DFT results

crystal; space group; lab value; functional; result
LaAmI4; C2/c; -; r2SCAN+rVV10 shifted to the HSE06 gap; "refractive index at 589 nm (along c) 1.83; refractive index at 589 nm (nearly perpendicular to the bc plane) 2.38; refractive index at 589 nm (along b) 2.56"
LiAg2Bi3S6; C2/m; -; r2SCAN shifted to the HSE06 gap + spin-orbit coupling; "refractive index at 589 nm (along b) 4.54; refractive index at 589 nm (at 25° from a) 4.61; refractive index at 589 nm (at 14° from c) 4.72"
Sr2NiSbO6; I4/m; -; r2SCAN+U shifted to the HSE06 gap; "refractive index at 589 nm (across c) 4.03; refractive index at 589 nm (along c) 3.41"
AlSbO3; R-3; -; r2SCAN+rVV10 shifted to the HSE06 gap; "refractive index at 589 nm (across c) 2.00; refractive index at 589 nm (along c) 1.88"
alpha-Li3N; -; refractive index 2.12 (at 589 nm), refractive index 2.12 (at 589 nm, only one index listed); r2SCAN shifted to the HSE06 gap; "refractive index at 589 nm (across c) 2.49; refractive index at 589 nm (along c) 2.40"
CsBiGeCl6; P312; -; r2SCAN shifted to the HSE06 gap + spin-orbit coupling; "refractive index at 589 nm (across c) 1.99; refractive index at 589 nm (along c) 1.96"
Cs2Li2PuS4; C2/m; -; r2SCAN+rVV10 shifted to the HSE06 gap; "refractive index at 589 nm (at 6° from c) 2.20; refractive index at 589 nm (nearly perpendicular to the bc plane) 2.56; refractive index at 589 nm (along b) 2.84"
OsHBrCl6; P1; -; r2SCAN+rVV10 shifted to the HSE06 gap; "refractive index at 589 nm (at 21° from c) 1.51; refractive index at 589 nm (at 24° from b) 1.98; refractive index at 589 nm (at 40° from a) 2.04"
Sr6PdP2N; P2_1/c; -; r2SCAN+rVV10 shifted to the HSE06 gap; "refractive index at 589 nm (nearly perpendicular to the bc plane) 3.21; refractive index at 589 nm (along b) 3.27; refractive index at 589 nm (at 3° from c) 3.68"
K3NbBr2Cl6; C2/m; -; r2SCAN+rVV10 shifted to the HSE06 gap; "refractive index at 589 nm (along b) 2.11; refractive index at 589 nm (at 5° from c) 2.13; refractive index at 589 nm (nearly perpendicular to the bc plane) 2.28"
BaNpMoO6; P312; -; r2SCAN shifted to the HSE06 gap; "refractive index at 589 nm (across c) 2.66; refractive index at 589 nm (along c) 2.03"
HfS3; Cmcm; -; r2SCAN+rVV10 shifted to the HSE06 gap; "refractive index at 589 nm (along a) 2.99; refractive index at 589 nm (along b) 2.65; refractive index at 589 nm (along c) 2.97"
Cs3BaGe2Br9; P-3m1; -; r2SCAN+rVV10 shifted to the HSE06 gap; "refractive index at 589 nm (across c) 2.18; refractive index at 589 nm (along c) 2.16"
RbPbPS4; P212121; -; r2SCAN+rVV10 shifted to the HSE06 gap; "refractive index at 589 nm (along a) 2.49; refractive index at 589 nm (along b) 2.43; refractive index at 589 nm (along c) 2.36"
Cs2Pm2PaSe6; C2/m; -; r2SCAN+rVV10 shifted to the HSE06 gap; "refractive index at 589 nm (perpendicular to the ab plane) 2.16; refractive index at 589 nm (along b) 2.50; refractive index at 589 nm (along a) 2.50"
Rb2Sn2SbP; P3m1; -; r2SCAN shifted to the HSE06 gap + spin-orbit coupling; "refractive index at 589 nm (across c) 4.17; refractive index at 589 nm (along c) 2.94"
BiHfZrO6; Cmm2; -; r2SCAN shifted to the HSE06 gap; "refractive index at 589 nm (along a) 2.38; refractive index at 589 nm (along b) 2.22; refractive index at 589 nm (along c) 2.45"
Na4Cr3NpS8; R-3m; -; r2SCAN shifted to the HSE06 gap; "refractive index at 589 nm (across c) 1.57; refractive index at 589 nm (along c) 2.54"
Ra2MoF8; C2/m; -; r2SCAN+U shifted to the HSE06 gap; "refractive index at 589 nm (along b) 1.53; refractive index at 589 nm (at 42° from c) 1.56; refractive index at 589 nm (at 23° from a) 1.58"
Rb2NaUF8; I-4m2; -; r2SCAN+U shifted to the HSE06 gap; "refractive index at 589 nm (across c) 1.51; refractive index at 589 nm (along c) 1.52"
CsAuPo; Pmma; -; r2SCAN shifted to the HSE06 gap + spin-orbit coupling; "refractive index at 589 nm (along a) 3.80; refractive index at 589 nm (along b) 2.31; refractive index at 589 nm (along c) 4.44"
NaHSeO4; P2_1/c; -; r2SCAN shifted to the HSE06 gap; "refractive index at 589 nm (at 8° from c) 1.61; refractive index at 589 nm (along b) 1.61; refractive index at 589 nm (nearly perpendicular to the bc plane) 1.63"
YCoW2O8; P2; -; r2SCAN+U shifted to the HSE06 gap; "refractive index at 589 nm (along b) 2.06; refractive index at 589 nm (at 11° from a) 2.28; refractive index at 589 nm (at 16° from c) 2.47"
BaAuSF; Cmme; -; r2SCAN shifted to the HSE06 gap; "refractive index at 589 nm (along a) 2.69; refractive index at 589 nm (along b) 2.43; refractive index at 589 nm (along c) 2.37"